Calculated properties

BEEF-vdW on rev-vdW-DF2 geometries run on bare Cu(111) substrate, ordered monolayer of the phosphonic acid C6H7O3P (R-PO(OH)2 → RPO3H* + ½ H2, R = phenyl), 3.64 molecules per nm², 1 per cell (remark: not checked against measurements) finished: ΔE_rxn per molecule (vs uncoated surface + gas, negative if favourable) = -1.07 eV, substrate workfunction (WF) before SAM deposition = 4.99 eV
rev-vdW-DF2 run on bare Mo(110), ordered monolayer of the sulfonic acid C4H10O3S (R-SO3H → RSO3* + ½ H2, R = butyl), 3.58 molecules per nm², 1 per cell (remark: not checked against measurements) finished: ΔE_rxn per molecule (vs uncoated surface + gas, negative if favourable) = -2.73 eV, SAM formation energy per area vs the unfunctionalized surface and gas-phase precursor (favorable when negative) = -9.8 eV/nm², substrate workfunction (WF) before SAM deposition = 4.86 eV
r²SCAN+rVV10 on rev-vdW-DF2 geometries run on bare W(110) substrate, ordered monolayer of the carboxylic acid C12H24O3 (R-COOH → RCOO* + ½ H2, R = 11-hydroxyundecyl), 4.72 molecules per nm², 1 per cell (remark: not checked against measurements) finished: ΔE_rxn per molecule (vs uncoated surface + gas, negative if favourable) = -3.24 eV, substrate workfunction (WF) before SAM deposition = 5.02 eV